Formula, Symmetry, System, Theory, Remark, Result
"slab model of the cubic ZrO2 (100) surface (Fm-3m, free-standing, 6 cation layers)", -, "double-sided H2O adsorption, 2 per side per 26 Å² cell", r2SCAN+rVV10, "not checked against measurements; the film left that phase as it relaxed, and what it became depends on the search; sensitive to the arrangement of H", average bond length in cation layer 1 from the surface with the higher vacuum level 2.197 Å; average bond length in cation layer 2 from the surface with the higher vacuum level 2.139 Å; average bond length in cation layer 3 from the surface with the higher vacuum level 2.169 Å; average bond length in cation layer 4 from the surface with the higher vacuum level 2.172 Å; average bond length in cation layer 5 from the surface with the higher vacuum level 2.136 Å; average bond length in cation layer 6 from the surface with the higher vacuum level 2.199 Å
aqueous-phase oxidation of In(OH)2(H2O)-PH2 (a model cluster for InP) with H2O2 at the In-P bond, -, "6 additional explicit water molecules, 1 M etchant, stepwise oxidation", ωB97M-V/C-PCM//B3LYP-D4, "this method missed its lab check; probably too high, as this functional overestimates saddles with a long O-O bond; includes the metal's uptake of water; the metal may hold too few waters", "Gibbs free energy of TS2 (P–O bond formation, In–P and O–O bond cleavage) relative to the separated reactants at 25 °C 89.3 kJ/mol"
Ag diffusion along the Σ9 (221)[1-10] symmetric tilt grain boundary in fcc Rh, -, -, r2SCAN meta-GGA, this method missed its lab check, segregation energy relative to the most stable site in bulk Rh (negative = favourable) -0.34 eV
GaN(0001) with 75 % Cl coverage relative to top-layer Ga, -, "ligand transfer Cl* + Hhfac → hfac* + HCl, which hands hfac to a top Ga atom (originally bonded to 3 N and 2 Cl), 1.05 nm² surface cell", HSE06-D3(BJ)//r2SCAN+rVV10, r2SCAN+rVV10 missed its lab check on barriers; a higher saddle may lie on the way; a lower path may exist; includes a rearrangement after desorption; the polar slab has an unscreened field, "effective activation energy E_a,eff (largest uphill climb from any state to a later one, desorption included) 1.39 eV"
amorphous In-Zn-O with In:Zn = 1:1, -, "O atom (bonded to 1 In and 3 Zn; 3.41 Å from the defect) at an O vacancy holding one H (charge +1; as H on metal; the missing O was bonded to 1 In and 3 Zn; nearest metals Zn at 2.0 Å, In at 2.2 Å, Zn at 2.3 Å, In at 3.0 Å and Zn at 3.1 Å)", LAK on r2SCAN geometries, such values missed their lab check; a learned potential made the glass; includes a lasting rearrangement of the glass, oxygen-17 quadrupolar coupling C_Q 1.80 MHz
Mo3Al, Pm-3n, K on Mo's site, r2SCAN meta-GGA, -, K Bader charge 0.39 e; magnetic moment on the K atom 0 μB; V_rel 10.1 Å3; nearest K–Mo separation 2.54 Å; nearest K–Al separation 2.83 Å
the aqueous cleavage of the Si-O bond of Si(CH2Cl)(CH3)2-OSiH3 (a cluster model of a silylated oxide or low-k film) by H3PO4, -, "3 further explicit waters, etchant at 1 mol/L, direct path with no adduct", B3LYP-D4/C-PCM, this method missed its lab check, G(top) − G(bottom) at 25 °C for the two points that set the ωB97M-V barrier 112.7 kJ/mol
pristine Co(0001), -, "Cl atom (bonded to Zr, and to 2 Co of the surface; one of 2 alike) of intact adsorbed ZrCl4, adsorbed at an areal density of 1.19/nm²", r2SCAN on r2SCAN+rVV10 geometries, -, "ground-state Bader charge of Cl -0.63 e; Cl Bader charge (core-hole state, incl. hole charge) -0.07 e; adsorbate Bader electron gain in the core-hole state (overstates charge transfer) 0.59; initial-state ΔBE(Cl 2p3/2) range across like atoms (max − min) 0.10 eV"
bare β-Si3N4(0001), -, "C atom (bonded to 3 H and N; C-N 1.49 Å; one of 6 alike) of intact adsorbed Ti(NMe2)4, coverage 0.67 per nm²", PBEsol ΔSCF on r2SCAN+rVV10 geometries, "its lab check passed, but had no case like this; the surface is metastable, as it has a lower form; at best metastable, as a reacted form is lower", binding energy E_b of the carbon 1s level with respect to the vacuum level of the surface without adsorbates (calibrated to one measured line) 291.27 eV
w-aluminum nitride, -, "defect pair of an aluminum vacancy defect and sulfur substituting for nitrogen, charge +1, spin 3/2, about Cs symmetry, nucleus: Al with 4 N at 1.88 to 1.89 Å, 1.88 Å from the atom with the most spin, mean of 2 alike, the lower in isotropic coupling's size of 2 such", HSE06 hybrid DFT, the ground state is unsure; the isotropic part lacks core polarization, isotropic component of the aluminum-27 hyperfine interaction -9.41 MHz; ²⁷Al dipolar hyperfine coupling b (A_∥ = a_iso + 2b) 0.31 MHz
Al on Hf's site near the interface of monoclinic HfO2(001) on amorphous SiO2, -, "0.6 Å into the monoclinic HfO2 layer from interface 2, 7-fold coordinated by O", HISS, one site in one model; the same calculation in HSE06 missed its lab check, ε(0/-1) − E_VBM (monoclinic HfO2) 1.47 eV
amorphous AlOF, -, "ligand transfer F* + Zn(C2H5)2 → C2H5* + ZnF(C2H5), which hands C2H5 to a top Al atom (originally bonded to 4 F and 2 O), 1.39 nm² surface cell", HSE06-D3(BJ)//r2SCAN+rVV10, not checked against measurements; one site of one small amorphous model; the starting site has a lower form, energy of the deepest minimum found relative to the separated reactants -1.38 eV
amorphous indium gallium zinc oxide with an atomic ratio of In:Ga:Zn = 10:1:1, -, "O atom (bonded to 3 In; 3.49 Å from the defect) at an O vacancy (charge +2; the missing O was bonded to 4 In; nearest metals In at 2.2 Å, In at 2.4 Å, In at 2.7 Å, In at 2.8 Å and In at 3.5 Å)", r2SCAN meta-GGA, such values missed their lab check; a learned potential made the glass, oxygen-17 quadrupolar coupling C_Q 5.40 MHz; EFG asymmetry parameter η 0.05
"I atom transfer from adsorbed MoOI4 to the Si-terminated Mo5Si3(110) surface, leaving MoOI3*", -, -, r2SCAN+rVV10//rev-vdW-DF2, this method puts whole depositions too far uphill, Δ_rE for separately adsorbed species -1.35 eV
ferroelectric orthorhombic hafnia, -, "defect pair of a hydrogen interstitial defect and an oxygen vacancy defect, charge -3, at a 3-fold site of O, C1 symmetry, local vibrational mode: the 2nd highest of 3", r2SCAN meta-GGA, the structure may be metastable in r2SCAN, kinetic energy distribution (KED) fraction for the H atom in the defect 0.96
Cu3Al, "Pmmn, orthorhombic", "free-standing [001] nanowire (d = 0.74 nm), 16 atoms per axial period (Al4Cu12), b longer than a, at 300 K, conduction along the wire axis", PBEsol on rescaled r2SCAN geometries, not checked against measurements, ballistic Landauer conductance 4.93 G₀; specific ballistic conductance G_b/A 0.891 ×10¹⁵ S/m²; per-area ballistic conductance ratio (G/A)/(G/A)_bulk 0.931; CRTA conductivity divided by the bulk value at identical τ 0.760
bare β-Mo2N(001), -, "ordered monolayer of the thiol C8H18S (R-SH → RS* + ½ H2, R = octyl), 3.69 molecules per nm², 2 per cell", BEEF-vdW on rev-vdW-DF2 geometries, this kind of calculation missed its lab check; r2SCAN+rVV10's magnetism here may be an artefact; such changes were mostly too negative, ΔΦ -0.82 eV
gaseous Ga(OH)(Me-amd)2, -, "name: bis(N,N'-dimethylacetamidinato)(hydroxo)gallium", ωB97M-V without VV10//ωB97X-D3(BJ), -, electric dipole moment 4.03 D
"diamond(100)-(2×1), with one H on each dimer atom, after adsorbing 7.9 O per nm²", -, "removal of one surface atom as CO2(g), 1.01 nm² surface cell", r2SCAN+rVV10, not checked against measurements; an upper bound, "lowest-energy removal cost among the sites examined, any ligands taken off the surface 2.44 eV"
ordered Hf0.5Zr0.5O2, "P21, monoclinic", "tantalum substituting for zirconium, atomically ordered alloy", r2SCAN with HSE06 band edges, "spin-orbit coupling matters here, and is left out; less sure for a partly filled d or f shell; the host's gap may be too narrow; this method missed its lab check", charge-state transition level (3−/−) referenced to the VBM 5.10 eV; charge-state transition level (3−/−) under the CBM 0.60 eV
"ZrCpCl3 + Al(CH3)2 → ZrCpCl2 + Al(CH3)2Cl reaction on Al-terminated ZrAl3(110) in the D0_23 structure, all species adsorbed", -, -, harmonic transition-state theory on rev-vdW-DF2, "this method missed its lab check on barriers; the barrier may be too low, as DFT didn't follow the whole path", "log₁₀(k_1/s⁻¹), forward step, per site with θ = 1 for each adsorbed reactant, T = 200 °C 10.2; log₁₀(k_1/s⁻¹), forward step, per site with θ = 1 for each adsorbed reactant, T = 300 °C 10.5; log₁₀(k_1/s⁻¹), forward step, per site with θ = 1 for each adsorbed reactant, T = 400 °C 10.7; log10(k_rev/s⁻¹) at 300 °C, per site at unit coverages 6.1"
acid hydrolysis of the Si–N bond of SiF2-NH in the SiF2NH(SiH2NH) ring (silicon nitride cluster model) with H3O⁺ in aqueous solution, -, "adduct-free direct pathway, 1 M etchant, 3 added explicit waters", DLPNO-CCSD(T)/CBS//B3LYP-D4 plus ωB97M-V/SMD solvation, "this method missed its lab check; rough, as its top isn't a saddle; ωB97M-V's Si-N barriers are far below those from measured etch rates", "ΔG‡(25 °C, largest rise from reactants or any earlier minimum) 39.0 kJ/mol; log10 k (Eyring, per bond, k in s⁻¹, 25 °C, 1 M etchant) 6.0"
"ReCl5 + Si2H6 → Re(SiH3)Cl4 + SiH3Cl (silylation, gas phase)", -, -, r2SCAN-D4//ωB97X-D3(BJ) (ωB97X-V for some structures), "not checked against measurements; a lower saddle may exist; part of the path wasn't followed, so the barrier may be higher; strong spin-orbit coupling is left out", "transition-state enthalpy at 298 K relative to the separated reactants, triplet path 69.4 kJ/mol"
"elementary step SiH2I2* → SiH2I* + I* on CoSi(100) (Co/Si termination, Si precoverage 13.7 nm⁻²)", -, surface cell area 1.17 nm², harmonic transition-state theory on r2SCAN+rVV10//rev-vdW-DF2, the same calculation in rev-vdW-DF2 missed its lab check on clean surfaces' barriers; the slab's lower magnetic state isn't used, "log10 of the rate constant of the forward reaction in s⁻¹ at 200 °C 8.7; log10 of the rate constant of the forward reaction in s⁻¹ at 300 °C 9.3; log10 of the rate constant of the forward reaction in s⁻¹ at 400 °C 9.7; log10(k_rev/s⁻¹) at 300 °C, per site at unit coverages -1.5; log10 of the reaction probability per incident gas molecule at 300 °C -2.5"
gas-phase RhF6···SiCl4 adduct formed prior to ligand exchange to RhClF5 and SiCl3F, -, S = 3/2, ωB97X-D3(BJ), -, entropy relative to the separated reactants at 298 K and 1 bar -144.5 J/(mol K); internuclear distance R(F–Si) of the additional bond between the two reactant fragments 1.91 Å; bond order (Mayer) of the additional F···Si bonding interaction between the reactants 0.54; Σq_Hirshfeld (atoms of reactant 1) -0.08 e; summed atomic spin populations Σρ_spin of the reactant 1 fragment 1.99
aniline adsorbed on bare GaSb(110), -, "coverage 0.63 per nm², intact", r2SCAN+rVV10, this method missed its lab check, adsorption energy (negative if bound) -1.22 eV
hydroxylated cubic bixbyite In2O3(111) with 3.4 bridging OH groups per nm², -, "reaction O-H* + O-InMe2* → (O)2InMe* + CH4 (later ligand exchange; following O-H* + InMe3 → O-InMe2* + CH4; the grafted In is bonded to one O and one OH of the surface), 1.78 nm² surface cell", rev-vdW-DF2//r2SCAN+rVV10, not checked against measurements, reaction energy to separated products at the most favourable site found 0.23 eV
NiCl2(10-14) with one added NiCl2 unit, -, "reaction NiI* + Cl* → NiClI(g) at the added Ni atom (originally bonded to 4 Cl), 1.44 nm² surface cell", r2SCAN+rVV10, not checked against measurements, energy to desorb the etch product 1.54 eV
amorphous SiO2 with 4.1 OH per nm², -, "band of the twist of CH2 bonded to C and Si (mixed with the rock of CH3 bonded to C; one mode per cell) at the reacting site before the step O-H* + O-Si(nPr)Cl2* → (O)2Si(nPr)Cl* + HCl (earlier: Si(nPr)Cl3 binds at O-H and loses Cl as HCl), 1.5 nm² cell", rev-vdW-DF2, "not checked against measurements; one small patch, and a learned potential made the glass", IR intensity per cell with the field normal to the surface 11 km/mol
acetic acid-assisted cleavage of the Si-Si bond in the Si model cluster SiH(SiH3)2-SiH3 by HF in water, -, "with 3 extra water molecules treated explicitly, 1 mol L⁻¹ preassembled etchant, via an associative pathway", LC-ωPBE-D3(BJ)/SMD//B3LYP-D4, this method missed its lab check, "reactant-complex free energy at 25 °C, referenced to the free reactants 19.3 kJ/mol"
ZrN, Fm-3m, "Br trapped at a vacancy of Zr, Br next to 6 N and 4 Zr, including the vacancy's formation, Br taken from HBr with release of H2, removed Zr referred to the pure element", RPBE on rescaled r2SCAN geometries, not checked against measurements, E_sol (no ZPE) 7.57 eV; solution energy including r2SCAN zero-point energy 7.58 eV
pristine Ti(0001), -, "ordered monolayer of the carboxylic acid C13H26O2 (R-COOH → RCOO* + ½ H2, R = dodecyl)", rev-vdW-DF2, "this kind of calculation missed its lab check; r2SCAN+rVV10's magnetism here may be an artefact; at one density or more, a carboxylate has bent over, and binds through its carbon too; at one density or more, without spin, though the layer may be magnetic", "surface coverage that minimizes the energy per molecule (out of 3.85, 4.49 and 5.39) 3.85 molecules/nm²"